Calculated properties

Q: What does r2SCAN+rVV10 give for hexafluorobutadiene adsorbed on chlorinated rutile TiO2(110), with 2.6 terminal Cl and 2.6 bridging Cl per nm² (coverage 0.87 per nm², intact)?
A: The substrate deformation energy E$_{def}$,sub is 0.10 eV, the adsorbate contribution to the deformation energy is 0.07 eV, the interaction energy of the deformed adsorbate and surface is -1.25 eV and the non-local dispersion part of the adsorption energy is -0.54 eV.

Q: What does r2SCAN+rVV10 give for dicobalt hexacarbonyl tert-butylacetylene adsorbed on bare Pd(111) (coverage 0.61 per nm², intact) (remark: partly dissociated, with a bond stretched by over 18%)?
A: The substrate deformation energy E$_{def}$,sub is 0.28 eV, the adsorbate contribution to the deformation energy is 6.54 eV, the interaction energy of the deformed adsorbate and surface is -12.30 eV and the non-local dispersion part of the adsorption energy is -1.57 eV.

Q: What does r2SCAN+rVV10 give for SiH$_{2}$Cl$_{2}$-adsorbed hydroxylated m-ZrO$_{2}$ (001) surface, 7.5 bridging OH groups/nm² (coverage 0.93 per nm², intact) (remark: partly dissociated, with a bond stretched by over 18%)?
A: The substrate deformation energy E$_{def}$,sub is 1.23 eV, the adsorbate contribution to the deformation energy is 2.86 eV, the interaction energy of the deformed adsorbate and surface is -6.00 eV, the non-local dispersion part of the adsorption energy is -0.45 eV, the adsorption ΔZPE is 0.05 eV and the maximum adsorbate vibrational wavenumber (harmonic approximation) is 2320 cm^-1.

Task: estimate the r2SCAN+rVV10 result for TaCl$_{5}$ on clean Si$_{0.5}$Ge$_{0.5}$(100), p(2×2) reconstruction with asymmetric (buckled) dimers (coverage 0.82 per nm², intact) (remark: partly dissociated, with a bond stretched by over 18%; one random arrangement of the alloy).
Answer: substrate deformation energy E$_{def}$,sub 0.48 eV, adsorbate contribution to the deformation energy 1.84 eV, interaction energy of the deformed adsorbate and surface -4.33 eV, non-local dispersion part of the adsorption energy -0.45 eV, adsorption ΔZPE 0.01 eV and maximum adsorbate vibrational wavenumber (harmonic approximation) 420 cm^-1

Task: estimate the r2SCAN+rVV10 result for EtSH adsorbed on α-quartz SiO2(10-10) with 7.6 vicinal silanols per nm² (coverage 0.76 per nm², intact).
Answer: substrate deformation energy E$_{def}$,sub 0.14 eV, adsorbate contribution to the deformation energy 0.03 eV, interaction energy of the deformed adsorbate and surface -0.68 eV and non-local dispersion part of the adsorption energy -0.22 eV

Q: What does r2SCAN+rVV10 give for PH3 adsorbed on GaAs(110), with one OH on each top Ga and one H on each top As (coverage 0.74 per nm², intact) (remark: the surface is metastable, as it has a lower form)?
A: The substrate deformation energy E$_{def}$,sub is 0.02 eV, the adsorbate contribution to the deformation energy is 0.01 eV, the interaction energy of the deformed adsorbate and surface is -0.34 eV, the non-local dispersion part of the adsorption energy is -0.11 eV, the adsorption ΔZPE is 0.05 eV and the maximum adsorbate vibrational wavenumber (harmonic approximation) is 2444 cm^-1.

Task: estimate the r2SCAN+rVV10 result for SiH$_{2}$Cl$_{2}$ on a c(2×2)-Cl/Cu(100) surface with half a monolayer of Cl in the fourfold hollows (coverage 0.99 per nm², intact).
Answer: substrate deformation energy E$_{def}$,sub 0.00 eV, adsorbate contribution to the deformation energy 0.00 eV, interaction energy of the deformed adsorbate and surface -0.32 eV, non-local dispersion part of the adsorption energy -0.24 eV, adsorption ΔZPE 0.01 eV and maximum adsorbate vibrational wavenumber (harmonic approximation) 2277 cm^-1

Task: estimate the r2SCAN+rVV10 result for EtOH adsorbed on GaN(0001), with three F for every four top Ga atoms (coverage 0.95 per nm², intact) (remark: the slab has an unscreened polarization field; a bond of the surface opens).
Answer: substrate deformation energy E$_{def}$,sub 0.75 eV, adsorbate contribution to the deformation energy 0.12 eV, interaction energy of the deformed adsorbate and surface -2.98 eV and non-local dispersion part of the adsorption energy -0.23 eV

Q: What does r2SCAN+rVV10 give for CF$_{2}$ on hydroxylated α-Al$_{2}$O$_{3}$ (1$\bar{1}$02) with 4.1 on-top OH and 4.1 bridging OH groups per nm² (coverage 0.82 per nm², intact) (remark: at best metastable, as a reacted form is lower in r2SCAN+rVV10)?
A: The substrate deformation energy E$_{def}$,sub is 1.12 eV, the adsorbate contribution to the deformation energy is 0.17 eV, the interaction energy of the deformed adsorbate and surface is -3.05 eV, the non-local dispersion part of the adsorption energy is -0.21 eV, the adsorption ΔZPE is 0.10 eV and the maximum adsorbate vibrational wavenumber (harmonic approximation) is 1173 cm^-1.